Within ωB97X-D3(BJ), gaseous TiCl3(NH2)⁻ (doublet, anion of: amidotrichlorotitanium) is found to have a Hirshfeld charge on the Ti atom of 0.28 e, a Hirshfeld charge on each Cl atom of -0.35 e, a Hirshfeld charge on the amido ligand of -0.22 e, a Hirshfeld spin population on the Ti atom of 0.90, a Hirshfeld spin population on each Cl atom of 0.03 and a Hirshfeld spin population on the amido ligand of 0.02. Within ωB97X-D3(BJ), gaseous Ti(C5Me5)(OMe)2 (name: dimethoxo(pentamethylcyclopentadienyl)titanium) is found to have a Hirshfeld charge on the Ti atom of 0.42 e, a Hirshfeld charge on the pentamethylcyclopentadienyl ligand of 0.03 e, a Hirshfeld charge on each methoxo ligand of -0.22 e, a Hirshfeld spin population on the Ti atom of 0.92, a Hirshfeld spin population on the pentamethylcyclopentadienyl ligand of 0.08 and a Hirshfeld spin population on each methoxo ligand of 0. gaseous Ti(OEt) (name: ethoxotitanium) was studied in ωB97X-D3(BJ) (remark: a ground state's spin is unsure), where its Hirshfeld charge on the Ti atom equals 0.26 e, its Hirshfeld charge on the ethoxo ligand equals -0.26 e, its Hirshfeld spin population on the Ti atom equals 2.95 and its Hirshfeld spin population on the ethoxo ligand equals 0.05. gaseous Ti(NMe2)3⁺ (singlet, cation of: tris(dimethylamido)titanium) was studied in ωB97X-D3(BJ), where its Hirshfeld charge on the Ti atom equals 0.71 e and its Hirshfeld charge on each dimethylamido ligand equals 0.10 e. Within ωB97X-D3(BJ), gaseous Ti(O)H⁻ (triplet, anion of: hydridooxotitanium) is found to have a Hirshfeld charge on the Ti atom of -0.16 e, a Hirshfeld charge on the O atom of -0.56 e, a Hirshfeld charge on the H atom of -0.28 e, a Hirshfeld spin population on the Ti atom of 2.01, a Hirshfeld spin population on the O atom of -0.04 and a Hirshfeld spin population on the H atom of 0.03. gaseous TiH2⁺ (quartet, rearranged, cation of: titanium dihydride) was studied in ωB97X-D3(BJ), where its Hirshfeld charge on the Ti atom equals 0.85 e, its Hirshfeld charge on each H atom equals 0.07 e, its Hirshfeld spin population on the Ti atom equals 2.90 and its Hirshfeld spin population on each H atom equals 0.05. gaseous TiF4(NH3)⁻ (doublet, anion of: amminetetrafluorotitanium) was studied in ωB97X-D3(BJ), where its Hirshfeld charge on the Ti atom equals 0.36 e, its least positive Hirshfeld charge on one F atom equals -0.39 e, its most positive Hirshfeld charge on one F atom equals -0.37 e, its Hirshfeld charge on the ammine ligand equals 0.15 e, its Hirshfeld spin population on the Ti atom equals 0.90 and its lowest Hirshfeld spin population on one F atom equals 0.01. gaseous TiCl2Br2 (name: dibromodichlorotitanium) was studied in ωB97X-D3(BJ), where its Hirshfeld charge on the Ti atom equals 0.36 e, its Hirshfeld charge on each Cl atom equals -0.10 e and its Hirshfeld charge on each Br atom equals -0.07 e. Within ωB97X-D3(BJ), gaseous Ti(NH2)(NMe2)2 (name: amidobis(dimethylamido)titanium) is found to have a Hirshfeld charge on the Ti atom of 0.46 e, a Hirshfeld charge on the amido ligand of -0.20 e, a Hirshfeld charge on each dimethylamido ligand of -0.13 e, a Hirshfeld spin population on the Ti atom of 0.99, a Hirshfeld spin population on the amido ligand of 0.00 and a Hirshfeld spin population on each dimethylamido ligand of 0.00. Within ωB97X-D3(BJ), gaseous TiF(OH)2⁻ (singlet, anion of: fluorodihydroxotitanium) is found to have a Hirshfeld charge on the Ti atom of 0.06 e, a Hirshfeld charge on the F atom of -0.36 e and a Hirshfeld charge on each hydroxo ligand of -0.35 e. Within ωB97X-D3(BJ), gaseous TiCpCl2⁻ (triplet, anion of: dichloro(cyclopentadienyl)titanium) is found to have a Hirshfeld charge on the Ti atom of 0.16 e, a Hirshfeld charge on the cyclopentadienyl ligand of -0.33 e, a Hirshfeld charge on each Cl atom of -0.41 e, a Hirshfeld spin population on the Ti atom of 1.72, a Hirshfeld spin population on the cyclopentadienyl ligand of 0.18 and a Hirshfeld spin population on each Cl atom of 0.05. gaseous TiCl2Br (name: bromodichlorotitanium) was studied in ωB97X-D3(BJ), where its Hirshfeld charge on the Ti atom equals 0.46 e, its Hirshfeld charge on each Cl atom equals -0.16 e, its Hirshfeld charge on the Br atom equals -0.14 e, its Hirshfeld spin population on the Ti atom equals 1.00, its Hirshfeld spin population on each Cl atom equals 0.00 and its Hirshfeld spin population on the Br atom equals 0.00. gaseous TiF2⁻ (doublet, anion of: titanium difluoride) was studied in ωB97X-D3(BJ), where its Hirshfeld charge on the Ti atom equals -0.25 e, its Hirshfeld charge on each F atom equals -0.38 e, its Hirshfeld spin population on the Ti atom equals 1.01 and its Hirshfeld spin population on each F atom equals -0.01. Within ωB97X-D3(BJ), gaseous Ti(OiPr) (name: isopropoxotitanium) (remark: a ground state's spin is unsure) is found to have a Hirshfeld charge on the Ti atom of 0.26 e, a Hirshfeld charge on the isopropoxo ligand of -0.26 e, a Hirshfeld spin population on the Ti atom of 2.95 and a Hirshfeld spin population on the isopropoxo ligand of 0.05. gaseous TiF2(OH)2⁻ (doublet, anion of: difluorodihydroxotitanium) was studied in ωB97X-D3(BJ), where its Hirshfeld charge on the Ti atom equals 0.43 e, its Hirshfeld charge on each F atom equals -0.37 e, its Hirshfeld charge on each hydroxo ligand equals -0.34 e, its Hirshfeld spin population on the Ti atom equals 0.90, its Hirshfeld spin population on each F atom equals 0.02 and its Hirshfeld spin population on each hydroxo ligand equals 0.03. Within ωB97X-D3(BJ), gaseous TiOF2 (name: difluorooxotitanium) is found to have a Hirshfeld charge on the Ti atom of 0.93 e, a Hirshfeld charge on the O atom of -0.38 e and a Hirshfeld charge on each F atom of -0.28 e. Within ωB97X-D3(BJ), gaseous TiCp(NH2)2 (name: diamido(cyclopentadienyl)titanium) is found to have a Hirshfeld charge on the Ti atom of 0.40 e, a Hirshfeld charge on the cyclopentadienyl ligand of -0.03 e, a Hirshfeld charge on each amido ligand of -0.19 e, a Hirshfeld spin population on the Ti atom of 0.94, a Hirshfeld spin population on the cyclopentadienyl ligand of 0.06 and a Hirshfeld spin population on each amido ligand of 0.00. Within ωB97X-D3(BJ), gaseous TiF4(py) (name: tetrafluoro(pyridine)titanium) is found to have a Hirshfeld charge on the Ti atom of 0.69 e, a Hirshfeld charge on each F atom of -0.24 e and a Hirshfeld charge on the pyridine ligand of 0.27 e. Within ωB97X-D3(BJ), gaseous Ti(CF3)(OMe)3 (name: trimethoxo(trifluoromethyl)titanium) is found to have a Hirshfeld charge on the Ti atom of 0.60 e, a Hirshfeld charge on the trifluoromethyl ligand of -0.25 e and a Hirshfeld charge on each methoxo ligand of -0.12 e. gaseous TiF2(OH)⁺ (singlet, cation of: difluoro(hydroxo)titanium) was studied in ωB97X-D3(BJ), where its Hirshfeld charge on the Ti atom equals 1.22 e, its Hirshfeld charge on each F atom equals -0.13 e and its Hirshfeld charge on the hydroxo ligand equals 0.04 e. Within ωB97X-D3(BJ), gaseous TiCl3(NC4H8)⁻ (doublet, anion of: trichloro(pyrrolidino)titanium) is found to have a Hirshfeld charge on the Ti atom of 0.30 e, a Hirshfeld charge on each Cl atom of -0.34 e, a Hirshfeld charge on the pyrrolidino ligand of -0.27 e, a Hirshfeld spin population on the Ti atom of 0.91, a Hirshfeld spin population on each Cl atom of 0.02 and a Hirshfeld spin population on the pyrrolidino ligand of 0.01. gaseous TiCl2I (name: dichloroiodotitanium) was studied in ωB97X-D3(BJ), where its Hirshfeld charge on the Ti atom equals 0.42 e, its Hirshfeld charge on each Cl atom equals -0.16 e, its Hirshfeld charge on the I atom equals -0.10 e, its Hirshfeld spin population on the Ti atom equals 1.01, its Hirshfeld spin population on each Cl atom equals 0.00 and its Hirshfeld spin population on the I atom equals -0.01. gaseous TiCl3(NH3)⁺ (singlet, cation of: amminetrichlorotitanium) was studied in ωB97X-D3(BJ), where its Hirshfeld charge on the Ti atom equals 0.56 e, its Hirshfeld charge on each Cl atom equals 0.00 e and its Hirshfeld charge on the ammine ligand equals 0.45 e. Within ωB97X-D3(BJ), gaseous TiMe3⁺ (singlet, cation of: trimethyltitanium) is found to have a Hirshfeld charge on the Ti atom of 0.89 e and a Hirshfeld charge on each methyl ligand of 0.04 e.